The band of the O-H stretch of hydrogen-bonded OH bonded to two Hf (one mode per cell) at the reacting site before the step OH* + MeSO3H → O3SMe* + H2O on hydroxylated (1̄11) face of monoclinic-phase HfO₂ with singly coordinated OH at 2.3 nm⁻² and bridging OH at 2.3 nm⁻² (supercell cross-section 1.3 nm²) was studied in PBEsol (remark: not checked against measurements; rough, from few k-points), where its infrared intensity (per cell, summed over both in-plane directions) equals 2500 km/mol.

Within HSE06 (partly with r2SCAN force constants) + T-matrix and Boltzmann transport, Cl on the O site in corundum-type gallium oxide (q = +1, without phonon-carrier scattering, orientational average) (remark: the same calculation in r2SCAN missed its lab check on dopants that give free carriers; the defect's scattering is probably a little low) is found to have a lattice thermal conductivity at 300 K (1e17 defects/cm³) of 14.7 W/(m K), a lattice thermal conductivity at 300 K (1e18 defects/cm³) of 14.7 W/(m K), a lattice thermal conductivity at 300 K (1e19 defects/cm³) of 14.5 W/(m K), a lattice thermal conductivity at 300 K (1e20 defects/cm³) of 13.3 W/(m K) and a lattice thermal conductivity at 300 K (1e21 defects/cm³) of 8.82 W/(m K).

Within HSE06 on r2SCAN geometries, the boron recoil atom in boron nitride (BN) (h-BN structure, bonded to 3 N, 192-atom cell, 0 K, r2SCAN+rVV10 lattice parameters, PKA direction [-0.54 -0.46 1 0.4] in four-index notation, 43° off-bond, 0.8 Å impact parameter on the B atom 5.0 Å ahead, individual trajectory, recoil energy 32.6 eV) (remark: not checked against measurements) is found to have a potential energy over the perfect crystal's (at the trajectory's highest frame) of 27.63 eV.

single Sr atom on a pristine 2D GaSe sheet, one monolayer thick and freestanding (as-landed position, N_sheet = 64 with PBC) was studied in HSE06+rVV10 on r2SCAN+rVV10 geometries, where its highest filled level relative to the vacuum (on the atom's side) equals -4.23 eV and its lowest empty level relative to the vacuum (on the atom's side) equals -2.40 eV.

An ordered monolayer of the thiol C4H10S (R-SH → RS* + ½ H2, R = butyl) on pristine Al(111) (1-molecule cell, 4.84 molecules/nm²) was studied in r2SCAN+rVV10 on rev-vdW-DF2 geometries (remark: not checked against measurements), where its work function of the uncoated surface equals 4.20 eV.

Nb replacing Mo at a ⟨100⟩ dislocation of edge character in molybdenum (Mo) [Im3̄m] (b = ⟨100⟩, line direction ⟨011⟩, slip plane (011), defect spacing of 8.9 Å along the line) was studied in RPBE on PBEsol geometries (remark: the same calculation in r2SCAN missed its lab check in other metals), where its binding energy to the dislocation (positive if they attract) equals 0.24 eV.

The S–vacancy pair in diamond-cubic germanium (N↑ − N↓ equivalent to 0 μB at q = 0 and 1 μB at q = -1) was studied in HSE06 (remark: the spin is unsure; depends on the cell's size; such energies were too low in their lab check), where its vertical emission energy if radiative (electron capture at charge 0) equals 0.42 eV, its vertical photoionization energy (electron release from charge -1) equals 0.58 eV, its vertical emission energy if radiative (hole capture at charge -1) equals 0.21 eV and its vertical photoionization energy (hole release from charge 0) equals 0.37 eV.

An N atom (bonded to 2 H and C, and to Ti of the surface) of intact adsorbed aniline on OH-terminated anatase TiO₂(001) (4.7 terminal OH nm⁻²) (0.78 nm⁻² coverage) was studied in HSE06 ΔSCF on r2SCAN+rVV10 geometries (remark: the real surface's full reconstruction is left out), where its core-level N 1s binding energy (from the vacuum level of the adsorbate-free surface, calibrated to one measured line) equals 405.75 eV.